Calculated properties

| compound | case | theory | remark | shortest La–S bond length, q = +2 [Å] | lanthanum displacement from the lattice site in the +2 charge state [Å] | shortest La–S bond length, q = 0 [Å] | lanthanum displacement from the lattice site in the 0 charge state [Å] | shortest La–S bond length, q = -2 [Å] | lanthanum displacement from the lattice site in the -2 charge state [Å] |
|---|---|---|---|---|---|---|---|---|---|
| stibnite antimony trisulfide | La dopant on a Sb site (La(Sb)), Wyckoff 4c, CN = 6 (S), d_avg = 2.84 Å | DD-RSH-CAM | this charge state isn't settled | 2.85 | 0.75 | 2.88 | 0.54 | 2.87 | 0.59 |